DFT results

| Compound | Symmetry | Case | Theory | Remark | Result |
|---|---|---|---|---|---|
| polar orthorhombic (Pca21) Hf0.5Zr0.5O2 with Ba on 3.12% of the cation sites and compensating vacancies on 1.56% of the O sites | - | (111) film at +2% biaxial strain, one quasi-random Zr16Hf15BaO63 cell, single domain, axis 1 the long one and 3 along the polarization as counted from fluorite | DFT-PBEsol | not checked against measurements | piezoelectric coefficient e33 -1.38 C m⁻²; piezoelectric coefficient e31 -2.31 C m⁻²; piezoelectric coefficient e32 -1.85 C m⁻²; piezoelectric coefficient e15 -0.46 C m⁻²; piezoelectric coefficient e24 0.61 C m⁻² |
| the reaction CF2C(O)CC(CF)O* → CF2C(O)CCO* + CF* on Cu(111) | - | - | rev-vdW-DF2 | this method missed its lab check | forward barrier E_a,fwd, referenced to the adsorbed reactant 0.93 eV |
| defective α-AlF3(01-12) surface with one AlF3 added as an ad-unit | - | reaction Al* + 3 F* + 3 H(Me2amd)(g) → Al(Me2amd)3(g) + 3 HF(g) (Me2amd = N,N'-dimethylacetamidinate) at the added Al atom (originally bonded to 5 F), cell area 1.92 nm² | rev-vdW-DF2//r2SCAN+rVV10 | r2SCAN+rVV10 missed its lab check on which materials etch | overall ΔE per removed atom 3.78 eV |
| first-order saddle point on the gas-phase potential energy surface for CH3CH2SH + SiF(OSiH3)3 → HF + Si(OSiH3)3(SCH2CH3) | - | singlet path; second reactant: a molecular model of a fluoride; surface modeled: silica | ωB97X-D3(BJ) | - | imaginary frequency magnitude 689 1/cm; q_Hirshfeld (first reactant fragment) 0.34 e |
| diamond cubic Si | #227 | bismuth–carbon complex (Bi_Si–C_Si), charge -1, atom: Bi with 3 Si at 2.65 to 2.66 Å and 1 C at 2.81 Å, part of the defect | PBEsol ΔSCF on r2SCAN geometries | such values missed their lab check, which had only other elements; one k-point can split like atoms by about 0.3 eV; the frozen core may make Bi's shifts too large | Bi 4f BE shift referenced to the bismuth-on-silicon defect with charge +1 -1.17 eV |
| reaction SiCl2SiCl3* → SiCl3* + SiCl2* on Si-terminated C54-TiSi2(111) precovered with 8.8 Si per nm² | - | A = 1.36 nm² | optB88-vdW//rev-vdW-DF2 | not checked against measurements | ΔE of reaction with adsorbates at infinite separation -0.20 eV |
| formation of H2O and Ge(OH)3(OSnH3) from H2O2 and Ge(OH)3(SnH3) in aqueous solution | - | undissociated solutes at 1 mol L⁻¹ in pure water, no explicit solvent molecules | ωB97M-V/C-PCM//B3LYP-D4 | checked against only a few measurements | Gibbs free energy of reaction at 25 °C -356.6 kJ mol⁻¹ |
| BN | #216 | cleavage fracture on (110) planes, cleavage across an interplanar gap of 1.28 Å, exposing B and N atoms on each side | DFT-r2SCAN | on a k-mesh that may miss the band edges | calculated E_g with the two halves rigidly pulled apart by 1.4 Å 3.20 eV; calculated E_g with the two halves rigidly pulled apart by 1.9 Å 2.88 eV; calculated E_g with the two halves rigidly pulled apart by 2.6 Å 2.80 eV; calculated E_g with the two halves rigidly pulled apart by 3.6 Å 2.79 eV |